Calculated properties

Crystal	Space group	Case	Method	Result
HfMn2Ni9	P4/mmm, no. 123	-	PBEsol	volume 11.3 A^3/atom
ordered Sn1.25Si0.75Pb	P3m1, no. 156	-1.5% biaxial strain in the (11-20) plane	r²SCAN	lattice parameter a 4.471 Å; c-axis length 22.20 Å; mass per unit volume 6.426 g cm⁻³; mean nearest-neighbour distance 2.697 Å; d_min(Pb–first shell) 2.689 Å; largest Pb–ligand distance in the first coordination shell 2.966 Å